DFT results

the lead tin selenide PbSn2Se3 (Immm) ((001) in-plane biaxial strain of +0.75%) was studied in r2SCANh, where its mean atomic volume equals 28.5 Å^3/atom. Within PBEsol, the cesium indium chromium bromide Cs2InCrBr6 (Fm-3m) (remark: not the ground state; without LO-TO splitting) is found to have a maximum zone-center phonon frequency (no LO-TO splitting) of 236 cm^-1. MgIn2Se2Te2 (C2) ((001)-plane biaxial strain: -3.6%, cell clamped out of plane) was studied in r²SCAN, where its reciprocal of the direction-averaged inverse hole effective mass equals 0.270 m0, its strain-induced change in total energy equals 21.73 meV/atom and its average of the two in-plane principal stresses (tension taken as positive) equals -3.230 GPa. Within PBEsol, the calcium zinc nitride Ca6Zn2N (Fm-3m) (remark: doubtful) is found to have a DOS within ~0.2 eV of EF of 0.881 states/eV per atom. Within PBEsol, K2Sb2SSe3 (P1) (P = 8 GPa) is found to have a mean atomic volume of 22.9 Å^3/atom. Within r2SCAN+D3(BJ), C6N4 (P21/c) (at 6 GPa) is found to have a computed smallest valence-to-conduction band gap at the same k-point of 1.683 eV. Within rev-vdW-DF2, Bi4Ga4Se8TeS3 (Pm) is found to have a mean atomic volume of 27.2 Å^3/atom. MgZn5S4Se2 (P3m1) (P = 3 GPa) was studied in PBEsol, where its reciprocal of the direction-averaged inverse hole effective mass equals 0.395 m0.